DFT results

[hybrid DFT (HSE06)] tetragonal ScCu2 (I4/mmm) (remark: not checked against measurements): ballistic-limit conductance per cross-sectional area, current crossing the (001) plane = 0.472 ×10¹⁵ S/m², ballistic-limit conductance per cross-sectional area, current crossing the (100) plane = 0.517 ×10¹⁵ S/m², ballistic-limit conductance per cross-sectional area, current crossing the (110) plane = 0.562 ×10¹⁵ S/m², ballistic-limit conductance per cross-sectional area, current crossing the (101) plane = 0.526 ×10¹⁵ S/m², ballistic-limit conductance per cross-sectional area, current crossing the (111) plane = 0.556 ×10¹⁵ S/m², ⟨G/A⟩ in the ballistic limit, averaged over all plane normals = 0.530 ×10¹⁵ S/m²
[r²SCAN+rVV10//rev-vdW-DF2] CoH(PF3)3* → Co(PF3)3* + H* on the Si-terminated CoSi2(111) surface (remark: the same calculation in rev-vdW-DF2 missed its lab check): Ea from the adsorbed reactant = 0.28 eV
[r²SCAN with semicore states] a-In–Ga–Zn–O with cation ratio In:Ga:Zn = 1:2:1, Ga atom (bonded to 4 O at 1.81 to 1.87 Å), defect-free, melt-quenched sample 3 (remark: such values missed their lab check; a learned potential made the glass): ⁷¹Ga NMR quadrupolar coupling parameter C_Q = 21.9 MHz
[HSE06 ΔSCF] a-Al2O3 on a-SiO2, mean line of the regular Al atoms inside the amorphous Al2O3 in a stack (remark: one small model of the interface): Al 2p core-level binding energy referenced to the a-Al2O3 VBM (calibrated against one experimental line) = 72.06 eV
[ωB97M-V//ωB97X-D3(BJ)] gaseous TeCl(SMe), name: chloro(methanethiolato)tellurium: Te 5p character of the added electron's orbital in the geometry-optimised anion = 68 %, S 3p character of the added electron's orbital in the geometry-optimised anion = 16 %, Cl 3p character of the added electron's orbital in the geometry-optimised anion = 12 %, RMS radius of the excess-electron orbital in the relaxed anion = 2.1 Å
[scalar-relativistic MP2] free pair of neutral phosphorus and rhenium atoms, lowest electronic state found, relative to the separated-atom limit (remark: not checked against measurements; lacks spin-orbit coupling, which matters here): interatomic potential at 1.5 Å = 8.438 eV, interatomic potential at 1.6 Å = 3.030 eV, interatomic potential at 1.8 Å = -2.128 eV, interatomic potential at 2 Å = -3.199 eV
[hybrid DFT (HSE06)] zinc-blende SiGe (F-43m), gallium–vacancy complex (GaSi–VSi), chemically ordered alloy, total spin moment of 1 μ_B in the 0 charge state and 0 μ_B in the -1 charge state (remark: the same atoms are lower as another defect; the spin is unsure; may be a broken-symmetry spin state; such energies were too low in their lab check): vertical PL energy, conduction band electron captured by the defect at q = 0 = 0.68 eV, vertical photoionization energy for electron emission from charge state -1 = 0.88 eV, photon energy of vertical emission on hole capture at charge -1, if radiative = 0.21 eV, Franck-Condon photoionization energy for hole release from charge 0 = 0.41 eV
[r²SCAN on HSE06 geometries] monoclinic HfO2 (P2_1/c), hafnium-site iron (FeHf), charge -2, spin 2, about C1 symmetry, nucleus: Fe with 6 O at 2.09 to 2.32 Å, part of the defect and with the most spin: Voronoi spin population of the atom = 3.692 electrons
[r²SCAN + Kubo-Greenwood on PBEsol geometries] orthorhombic NiSi (Pnma), randomly distributed C interstitials, defect-to-lattice-site ratio 6.2:100, initial position set by a DFT site search, no thermal displacements, directional average (remark: not checked against measurements; the interstitials may not be on their most stable site; another site could change it twofold or more; a cell changed shape, which a film might not allow; not fully relaxed): residual electrical resistivity = 148 uOhm cm, residual electrical resistivity normalized by defect concentration = 24 μΩ cm per % of sites
[LC-ωPBE-D3(BJ)/SMD//B3LYP-D4] aqueous SiF3-CH(SiH3)2 + F⁻ reaction (Si-C cleavage, SiC or SiCO cluster model), microsolvated by 3 extra waters, 1 mol/L etchant, associative route (remark: this method missed its lab check): effective activation Gibbs energy at 25 °C (maximum rise above the lowest preceding minimum, reactants and off-path minima included) = 120.7 kJ/mol, log10 of the reaction rate per bond in 1/s from the Eyring equation at 25 °C with 1 M etchant = -8.4
[DFT (PBEsol)] rock-salt TiC (Fm-3m), titanium-site gold (AuTi) (remark: not checked against measurements): isotropic elastic dipole (positive for lattice expansion) = 5.5 eV
[DFT (PBEsol)] orthorhombic TiSi2 (Fddd), randomly distributed N interstitials, 6.2 defects per 100 lattice sites: root-mean-square displacement of atoms from their ideal lattice positions = 0.16 Å, largest principal strain against the perfect crystal at equal volume (in any cell, uncertain by up to 2 points) = 2.5 %, mean number of silicon neighbours around an interstitial = 2, mean number of titanium neighbours around an interstitial = 1.2
[transition-state theory on optB88-vdW//r²SCAN+rVV10] pristine Mo(110), reaction [C5H14NSi]* + InMe3 → Me* + [C5H14NSi]InMe2* (InMe3 = trimethylindium) at a full inhibitor layer of (dimethylamino)trimethylsilane (bound by SiMe3(NMe2) → SiC5H14N* + ½ H2; 2.0 per nm²), A = 1.54 nm², P = 10 Pa (remark: not checked against measurements; from a constrained structure, not a true saddle; with estimated vibrations): log10 of the rate constant from the adsorbed state in s⁻¹ at 250 °C = 3.4
[r²SCAN-D4//PBE0-D3(BJ)] the gas-phase reaction Co(dmamp)3 → Co(dmamp)2 + dmamp, dmamp: 1-dimethylamino-2-methyl-2-propoxo (remark: not checked against measurements; a ground state's spin is unsure): ΔH_diss(298 K) of the bond = 144.9 kJ/mol
[transition-state theory on PBEsol with r²SCAN+rVV10's prefactor] a single Rh adatom at a B step (with a triangular microfacet) of Cu(111) (remark: the same calculation in r2SCAN+rVV10 missed its lab check on barriers; the adatom is metastable, as it's lower once it enters or rearranges the surface; the prefactor is assumed, and may be tenfold off; only a scale, as the barrier is under 3 kT): push-out rate per path for descending the step at 25 °C = 1.3e+12 s⁻¹, push-out rate per path for descending the step at 100 °C = 1.4e+12 s⁻¹, push-out rate per path for descending the step at 250 °C = 1.6e+12 s⁻¹, push-out rate per path for descending the step at 400 °C = 1.7e+12 s⁻¹
[DFT-LDA] tetragonal (P42/nmc) HfO2 with Sr on 6.25% of the cation sites and compensating vacancies on 3.12% of the O sites, stress-free, one quasi-random Hf30Sr2O62 cell (remark: not checked against measurements; the tetragonal cell is distorted, and is tetragonal only on average): computed band gap (counting any defect levels) = 4.20 eV